crystal & space group & method & remark & net magnetic moment [μB/atom] \\
\hline
WMnMg2N4 & P3m1 & r2SCAN meta-GGA & - & 0.00 \\
Co2CuO4 & P-1 & r2SCAN+U & - & 0.00 \\
Bi2Ra6O11 & I-4 & r2SCAN meta-GGA & - & 0.00 \\
Y3MoN5 & Pbcn & r2SCAN meta-GGA & - & 0.00 \\
UAgSmO5 & P-1 & r2SCAN+rVV10 & 4f moments left out & 0.00 \\
CrAuF3 & P4/nmm & r2SCAN+U & the magnetic order is undecided & 0.00 \\
Ti2(CN2)3 & R-3c & r2SCAN meta-GGA & the magnetic order is undecided & 0.18 \\
Cr4TaHf & F-43m & r2SCAN meta-GGA & - & 0.00 \\
RuInO3 & Cmcm & r2SCAN meta-GGA & - & 0.00 \\
WTa2O7 & P2/c & r2SCAN+rVV10 & - & 0.00 \\
V2TiS7 & P2_1/m & r2SCAN+rVV10 & the magnetic order is undecided & 0.20 \\
TaAu2F3 & C2/c & r2SCAN meta-GGA & - & 0.00 \\
Pd2Fe3NaO9 & R-3c & r2SCAN+U & - & 0.00 \\
TiPdO2 & P2_1/m & r2SCAN+U & the magnetic order is undecided & 0.06 \\
Ti2AlAgO6 & Pm & r2SCAN meta-GGA & - & 0.00 \\
RhCo2Li & P-3m1 & r2SCAN meta-GGA & the magnetic order is undecided & 1.03 \\
ZnTe2O3F4 & Pmn2_1 & HSE06+D3 & - & 0.00 \\
AuZnF3 & Pmmm & r2SCAN meta-GGA & - & 0.00 \\
Bi2SnBe & P-1 & r2SCAN+rVV10 & - & 0.00 \\
Sb2Si3S6 & I-43m & r2SCAN+rVV10 & - & 0.00 \\
Co2Th & Cmmm & r2SCAN meta-GGA & - & 0.00 \\
Cu2GeO5 & P-1 & r2SCAN meta-GGA & - & 0.25 \\
CrMn2SbS6 & I2_12_12_1 & r2SCAN+rVV10 & the magnetic order is undecided & 0.30 \\
SnTeO4 & I4/mcm & r2SCAN+rVV10 & - & 0.00 \\